Computed values

| Crystal | Symmetry | System | Functional | Remark | Result |
|---|---|---|---|---|---|
| BaFS | C2/m | O replacing F | r²SCAN with HSE06 band edges | further charges may be stable | number of singly occupied orbitals in the 0 charge state 1; number of singly occupied orbitals in the -1 charge state 0.00 |
| P₂S₆Sr₂ | P2₁/c | N replacing S, 4e site (0.09, 0.2, 0.94) | r²SCAN with HSE06 band edges | - | number of singly occupied orbitals in the +1 charge state 0.00; number of singly occupied orbitals in the 0 charge state 1; number of singly occupied orbitals in the -1 charge state 0.00 |
| F₅SrY | C2/c | F self-interstitial | r²SCAN with HSE06 band edges | - | number of singly occupied orbitals in the +1 charge state 0.00; number of singly occupied orbitals in the 0 charge state 1; number of singly occupied orbitals in the -1 charge state 0.00 |
| HgMgS₄Zn₂ | I4̄2m | Li replacing Zn | r²SCAN with HSE06 band edges | - | number of singly occupied orbitals in the +1 charge state 0.00; number of singly occupied orbitals in the 0 charge state 1; number of singly occupied orbitals in the -1 charge state 0.00 |
| AsFS | P2₁/m | Cl replacing S | r²SCAN+rVV10 with HSE06 band edges | - | number of singly occupied orbitals in the +1 charge state 0.00; number of singly occupied orbitals in the 0 charge state 1; number of singly occupied orbitals in the -1 charge state 0.00 |
| BeHgTe₂ | I4̄2d | Te self-interstitial | r²SCAN+rVV10 with HSE06 band edges | - | number of singly occupied orbitals in the +2 charge state 0.00; number of singly occupied orbitals in the +1 charge state 1; number of singly occupied orbitals in the 0 charge state 0.00; number of singly occupied orbitals in the -2 charge state 0.00 |
| Ca₅O₆Zn | C2/m | O self-interstitial | r²SCAN with HSE06 band edges | - | number of singly occupied orbitals in the +1 charge state 1; number of singly occupied orbitals in the 0 charge state 0.00; number of singly occupied orbitals in the -1 charge state 1; number of singly occupied orbitals in the -2 charge state 0.00 |
| corundum-type In₂O₃ | R3̄c | Cr replacing In | r²SCAN with HSE06 band edges | - | number of singly occupied orbitals in the +3 charge state 0.00; number of singly occupied orbitals in the +2 charge state 1; number of singly occupied orbitals in the +1 charge state 2; number of singly occupied orbitals in the 0 charge state 3 |